DFT results

r2SCAN run on NiPd₃ [I4/mmm] finished: average volume per atom = 14 A^3/atom
r2SCAN+rVV10 run on Zn₄TeSe₃ [I-42m], V_Se⁰ defect finished: net magnetic moment of the vacancy supercell relative to the pristine supercell = 0.00 Bohr magnetons
PBEsol run on TiNb₂ [Cmcm], isolated Co solute atom finished: solution energy of Co = -0.65 eV, solution energy of Co referenced to its chemical potential at saturation = 0.24 eV, change in supercell volume due to one Co atom = -8.0 Å³
r2SCAN run on SrPm₄S₅ (10-17) [R-3m] finished: surface formation energy = 0.8 J/m2
r2SCAN+U run on Sr2NiWO6 [I4/m] finished: magnetic moment per atom = 0.0 μ_B/atom
r2SCAN+rVV10 run on NaNb₆Te₆Se₂ [P-3] finished: shear modulus of elasticity = 46 GPa, Young's modulus of elasticity = 116 GPa
r2SCAN0 run on Ba₉Ca₁₇MnO₂₇ [P3m1] finished: ΔH_f = -2.9 eV atom⁻¹
r2SCAN run on AgMgVO₄ [Pnma] finished: shear modulus of elasticity = 43 GPa, Young's modulus of elasticity = 113 GPa
r2SCAN run on GdCd2Sn [I4/mmm] finished: ΔH_f = -0.2 eV atom⁻¹
r2SCAN+rVV10 run on ZnBeGe₂N₄ [I-4] finished: B_0 = 200 GPa
r2SCAN run on Sc₁₂Zr₂₄C₂₄N₁₂F [R3], spin-unpolarized finished: D_calc = 5.74 g/cc, cohesive energy = 7.06 eV atom⁻¹, DOS at the Fermi level = 0.108 per eV per atom
r2SCAN (on a learned potential's structures, which DFT didn't relax again where its forces were small, with any size correction from that potential's own relaxations) run on monoclinic InVO4 [C2/m] finished: copper interstitial migration energy along the most favorable pathway = 0.541 eV